Computed values

| Formula | Space group | System | Functional | Remark | Result |
|---|---|---|---|---|---|
| amorphous InGaO_x (In/Ga = 1/2) | - | Ga atom (bonded to 5 O; 2.36 Å from the defect) at interstitial H (charge -1; as a hydroxyl; nearest metals Ga at 2.4 Å, In at 2.8 Å, Ga at 2.9 Å, Ga at 3.1 Å and Ga at 3.4 Å) | HSE06 on r2SCAN geometries | such values missed their lab check; a learned potential made the glass; metals trap two of the electrons, and in HSE06 such forms are almost never as stable as charge +1 | C_Q(⁷¹Ga) 17.8 MHz |
| N on O's site near the interface of amorphous Al2O3 on amorphous InGaZnO4 | - | 2.6 Å into the amorphous Al2O3 from interface 2, at a site bonded to 2 Al, Fermi level at the VBM of amorphous InGaZnO4, against N2 molecules and O2 molecules | HISS | one site in one model; includes a wider rearrangement of the stack; an unsure charge correction; its depth differs with its charge; not checked against measurements | formation energy (q = +5) -4.76 eV |
| HfSiO4 | I41/amd | Ti on Hf's site next to a vacancy of O, charge -2, spin 1, about Cs symmetry, nucleus: Hf with 7 O at 2.07 to 2.27 Å, 3.28 Å from the atom with the most spin | PBEsol on HSE06 geometries | - | ∫(ρ↑ − ρ↓) dV over the atom's Voronoi cell 0.105 electrons |
| quartz (SiO2) | P3221 | silicon vacancy next to hydrogen at an interstitial site, M_tot = 1 μ_B at q = -2, M_tot = 0 μ_B at q = -3, metastable state at q = -2 | DD-r2SCAN | one charge is never the lowest (negative U); an unsure charge correction | (2-/3-) triple acceptor level above the valence band 6.16 eV; (2-/3-) triple acceptor level below the conduction band 4.42 eV |
| 4H-SiC | - | beryllium on the silicon site next to magnesium on the silicon site, h-site Si next to h-site Si, N↑ − N↓ equivalent to 2 μB with defect charge 0 and 1 μB with defect charge -1, not the ground-state form but a metastable one at charge -1 | r2SCAN meta-GGA | the spin is unsure; this method missed its lab check | acceptor ionization energy (0/-) 0.43 eV; (0/-) acceptor level below the conduction band 2.17 eV |
| Si–O bond cleavage in Si(OH)F2-OSiH3 (a cluster model of SiO2) by H3PO4 in aqueous solution | - | 2 additional explicit water molecules, 1 M etchant, associative mechanism | B3LYP-D4/C-PCM | this method missed its lab check | free-energy increase ΔG at 25 °C between the two states identified by ωB97M-V as setting the barrier 45.2 kJ/mol |
| amorphous In-Ga oxide (In:Ga = 3:1) | - | In atom (bonded to 5 O; to 6 O without the defect; 3.32 Å from the defect) at an O vacancy holding two H (charge 0; as two H on metals; the missing O was bonded to 3 In and 1 Ga; nearest metals In at 2.1 Å, Ga at 2.2 Å, In at 2.3 Å, In at 2.4 Å and In at 3.3 Å) | r2SCAN meta-GGA | not checked against measurements; a learned potential made the glass; with the core hole its sign may differ | initial-state In 1s core-level binding energy shift relative to the In average in the defect-free film 0.10 eV; initial-state In 1s core-level binding energy shift relative to the same atom in the defect-free structure 0.05 eV |
| first intermediate in the aqueous cleavage of the Ge-Ge bond of Ge(GeH3)(OH)2-GeH3 (a cluster model of germanium) by F⁻ | - | 2 further explicit waters, etchant at 1 mol/L, associative path; at this point: adduct | ωB97M-V/SMD//B3LYP-D4 | - | Wiberg bond order between the central Ge and the leaving Ge 0.92; intrinsic atomic orbital (IAO) charge on the Ge center 0.97 e; intrinsic atomic orbital (IAO) charge of the departing germanium 0.23 e; bond order (Wiberg) of the new Ge–F linkage 0.32 |
| beta-Si3N4 | - | aluminum on the silicon site, neutral spin-1/2 center, direction-averaged | r2SCAN + T-matrix and Boltzmann transport | this method missed its lab check; leaves out scattering by the defect's spin or reorientation; this method makes the pure crystal's conductivity far too high; a defect's relative effect may be much too large; sensitive to a small gap between the defect's levels | threshold defect concentration (10% decrease in lattice thermal conductivity κ_lat, 300 K) 1.2e+19 cm^-3; threshold defect concentration (50% decrease in lattice thermal conductivity κ_lat, 300 K) 1.8e+20 cm^-3 |
| aqueous Si-O scission with F⁻ as the etching species (Si(OH)2F-OSiH3 cluster for SiO2) | - | 4 additional explicit water molecules, 1 M etchant, associative mechanism | LC-ωPBE-D3(BJ)/SMD//B3LYP-D4 | this method missed its lab check; the change with temperature is unreliable | log10(k_Eyring/s⁻¹) per bond at 80 °C with 1 mol/L etchant 0.9 |
| amorphous In-Ga-Zn oxide (In:Ga:Zn = 3:1:2) | - | Ga atom (bonded to 5 O; 3.23 Å from the defect) at an O vacancy with one H 3.6 Å away (charge -1; as H on metal; the missing O was bonded to 3 In and 1 Ga; the metals nearest to the vacant site are Zn at 1.5 Å, Ga at 1.6 Å, In at 2.5 Å, Zn at 2.8 Å and Zn at 3.5 Å) | r2SCAN meta-GGA | such values missed their lab check; a learned potential made the glass; it may ionize in a larger cell; metals trap two of the electrons, and in HSE06 such forms are almost never as stable as charge +1 | C_Q(⁷¹Ga) 25.6 MHz; EFG asymmetry parameter η 0.36 |
| Al2S2Se quintuple layer of α-In2Se3 type (S-Al-Se-Al-S from the top) | - | in a form that is polar, but stacked as AbBaC, on the polar form's lattice | r2SCAN meta-GGA | not checked against measurements | total energy referenced to the polar state -9.68 meV per 5-atom cell |
| aqueous cleavage of the Si-N bond of Si(SiH3)3-NHSiH3 (a cluster model of silicon-rich nitride) by water (helped by H3PO4) | - | direct mechanism with no adduct intermediate, 3 additional explicit waters, etchant concentration 1 mol/L | ωB97M-V/SMD//B3LYP-D4 | this method missed its lab check; the change with temperature is unreliable; ωB97M-V's Si-N barriers are far below those from measured etch rates | activation free energy at 80 °C (largest rise from the reactants or any earlier minimum) 50.7 kJ/mol; log10(k_Eyring/s⁻¹) per bond at 80 °C with 1 mol/L etchant 5.4; activation free energy at 160 °C (largest rise from the reactants or any earlier minimum) 66.9 kJ/mol; log10(k_Eyring/s⁻¹) per bond at 160 °C with 1 mol/L etchant 4.9 |
| zinc-blende AlAs | F-43m | oxygen on the arsenic site next to silicon on the aluminum site, charge 0, atom: O with 3 Al at 1.89 Å, part of the defect | HSE06 ΔSCF on r2SCAN geometries | such values missed their lab check; one k-point can split like atoms by about 0.3 eV | ΔE_B(O 1s) relative to O_As (q = +1) -0.68 eV |
| Mo | Im-3m | cleavage through a sheet of interstitial H in the (100) plane, 2.52 H per nm² or 1 per 4 primitive cells of the plane, neutral cell, cut between atomic planes 1.58 Å apart | r2SCAN meta-GGA | not checked against measurements; r2SCAN probably overstates the clean faces' magnetism | change in rigid work of separation per H atom relative to the pure crystal -1.68 eV; theoretical cohesive strength for rigid-block separation 40.0 GPa; change in peak cohesive stress (σ_max − σ_max,pure)/σ_max,pure -6.8 % |
| CoSi | P213 | free-standing (100) slab, 3.07 nm thick,, 56 atomic layers, both surfaces Co/Si-terminated and cut 1.32 Å above the next Co/Si plane, T = 300 K, transport along the lower-conductivity in-plane <100> direction | r2SCAN meta-GGA | not checked against measurements; magnetic here, unlike the bulk, perhaps spuriously; functionals differ widely on its moments | ballistic conductance per width G/W at -0.2 eV relative to the Fermi level 8.57 G₀/nm; ballistic conductance per width G/W at -0.1 eV relative to the Fermi level 5.33 G₀/nm; ballistic conductance per width G/W at +0.1 eV relative to the Fermi level 4.87 G₀/nm; ballistic conductance per width G/W at +0.2 eV relative to the Fermi level 5.73 G₀/nm |
| tetragonal SrTiO3 | I4/mcm | Pt on Ti's site, charge -1, spin 1/2, about C1 symmetry, nucleus: Pt with 6 O at 2.00 to 2.17 Å, part of the defect and with the most spin | DD-PBE0 on HSE06 geometries | some of the distortion may be the host's own | ∫(ρ↑ − ρ↓) dV over the atom's Voronoi cell 0.587 electrons |
| transition state for the gas-phase protolysis reaction Pt(OH)F5 + H2O → Pt(OH)2F4 + HF | - | reaction path with spin multiplicity 3, step 2 of 2 | ωB97X-D3(BJ) | - | scissile Pt–F bond distance 2.48 Å; Mayer bond order of the Pt–F bond broken in the reaction 0.19; scissile H–O bond distance 3.39 Å; Mayer bond order of the H–O bond broken in the reaction 0.00; r(Pt–O) for the bond made in the reaction 2.73 Å; MBO(Pt–O) for the bond formed during the reaction 0.18 |
| the gas-phase reaction Ir2Cl6 → 2 IrCl3 | - | - | RPBE//PBE0-D3(BJ) | not checked against measurements; an entropy counts only the lowest spin's states; a ground state's spin is unsure | enthalpy of dissociation at 298 K 178.7 kJ/mol |
| the reaction Ru(C2H5)Cp(CO)2* + H* → RuCp(CO)2* + C2H6* on Ru(10-15) precovered with 11.8 H per nm² | - | 1.69 nm² cell | r2SCAN+rVV10//rev-vdW-DF2 | the same calculation in rev-vdW-DF2 missed its lab check on clean surfaces' barriers; it binds differently on the clean surface; the clean surface's cell may differ in width | ΔΔE_TS (covered − clean, each vs. gas phase) 0.81 eV |
| alpha-Al2O3 | R-3c | gadolinium on the aluminum site, charge-neutral | HSE06 (partly with r2SCAN force constants) + T-matrix | not checked against measurements | first (lowest) phonon-scattering resonance frequency, from phase shifts, whether sharp or broad 2.9 THz |
| InP | F-43m | substitutional Cu on the In site at the P core of the Lomer edge dislocation, Burgers vector 1/2⟨110⟩, line along ⟨110⟩, glide plane (001), core structure: 5/7 ring, one defect per 16.7 Å of line | r2SCAN meta-GGA | the crystal between the cell's cores is strongly sheared | nearest-neighbor distance of Cu in bulk, q = -2 2.31 Å; Lowdin charge of Cu, bulk defect in charge state -2 0.76 e |
| 2H-MoS2:Sb (P63/mmc, [Sb] = 7.7×10²⁰ cm⁻³, 2.08% of S sites) | - | non-SOC calculation, bulk layered phase, ordered array of charge-neutral dopants, undoped lattice constants from r2SCAN+rVV10 | LAK on r2SCAN+rVV10 geometries | the same calculation in HSE06 missed its lab check | optical effective mass m*_opt (undoped host, rigid bands, same hole concentration) 0.853 m₀; unscreened intraband plasma energy ħω_p of the dopant-free host with the Fermi level rigidly shifted to the same hole density 1.11 eV |
| Si(100)-(2×1) with two Cl atoms per dimer, one at each end | - | Ta atom (in F5Ta; bonded to 5 F, and to Cl of the surface) of reacted TaF5 (turned into ClF5Ta (with Cl from the slab, on Si)), areal coverage of 0.85 per square nanometer | PBEsol ΔSCF on r2SCAN+rVV10 geometries | not checked against measurements; other products may be lower; less sure, as electrons probably drifted into a level that the hole pulls down; less sure for a transition metal in a compound | shift in Ta 4f7/2 core ionisation energy relative to tantalum attached to 5 F in TaF5 gas -2.54 eV |